Calculated properties

We ran RPBE//rev-vdW-DF2 on the reaction Ru(MeCp)2* → Ru(MeCp)* + (MeCp)* on Ru(0001) (remark: this method puts whole depositions too far uphill) and found that its energy of reaction with all species adsorbed separately is -1.63 eV.

When the reaction HfCpCl3 → C5H4Cl3Hf* + H* (by C-H scission; HfCpCl3 = trichloro(cyclopentadienyl)hafnium) on clean Mo(110) (1.12 nm² of surface per supercell) is calculated with RPBE//r²SCAN+rVV10 (remark: not checked against measurements; other bonds change too), the ΔE, separated reactants → adsorbed products, annealed surface is -0.75 eV.

We ran r²SCAN+rVV10 on the reaction O-H* + Hf(NEtMe)4 → O-Hf(NEtMe)3* + HNEtMe (first ligand exchange) on hydroxylated α-cristobalite SiO2(101) with 4.9 single silanols per nm² (slab model with a 1.63 nm² lateral cell) (remark: not checked against measurements; other bonds change too) and found that its energy of the separated products relative to the separated reactants is -2.66 eV, its reaction energy to the adsorbed product state, referenced to the separated reactants, before desorption is -2.96 eV and its desorption energy of the gaseous product is 0.29 eV.